compound  symmetry  method  lowest zone-centre optic mode frequency (negative when imaginary) [cm⁻¹]
Pb5SSe4  I4/m  DFT-PBEsol  22.01